At the DFT (r2SCAN) level, AgInMo2O8 (P-3m1) shows a volume of 16.0 Å³/atom.
According to DFT (r2SCAN), NiPd4 (R-3m) has a volume of 14.3 Å³/atom.
At the r²SCAN+rVV10 level, C21H12OS2 (P2/c) shows an energy of formation of 0.04 eV/atom.
According to DFT (r2SCAN), Y4SiN3 (P63/mmc) has a volume of 16.8 Å³/atom.